| compound | space group | theory | result |
|---|---|---|---|
| Ta4NbMo2 | Cmmm | PET-OMat-S (machine-learned potential) | arithmetic mean of the Voigt and Reuss shear moduli 70.40 GPa; E_VRH 189.5 GPa; highest Γ-point phonon frequency of the simulation cell 341.6 cm-1; enthalpy of mixing ΔH_mix from the P6/mmm end members Ta4Nb3 and Ta4Mo3 -11.28 meV/atom; Poisson's ratio (Voigt–Reuss–Hill average) 0.346; longitudinal wave velocity of the polycrystalline aggregate 4.742 km s⁻¹ |
| Zr2Nb2CN3 | Cmmm | PET-OMat-S (machine-learned potential) | arithmetic mean of the Voigt and Reuss shear moduli 139.1 GPa; E_VRH 352.1 GPa; Poisson's ratio (Voigt–Reuss–Hill average) 0.266; longitudinal wave velocity of the polycrystalline aggregate 7.657 km s⁻¹; vt (polycrystal) 4.324 km s⁻¹; θD from the mean sound velocity 629.2 K |
| CsLiSO4 | F-43m | MACE-MPA-0 (machine-learned potential) | arithmetic mean of the Voigt and Reuss shear moduli 19.81 GPa; E_VRH 50.77 GPa; elastic modulus C11 56.76 GPa; elastic modulus C12 29.59 GPa; elastic modulus C44 25.52 GPa; Poisson's ratio (Voigt–Reuss–Hill average) 0.281 |
| magnesium selenide (MgSe) | R3m | PET-OMAD-S (machine-learned potential) | arithmetic mean of the Voigt and Reuss shear moduli 10.51 GPa; E_VRH 29.30 GPa; elastic modulus C11 61.54 GPa; elastic modulus C12 42.74 GPa; elastic modulus C13 34.29 GPa; elastic modulus C33 67.85 GPa |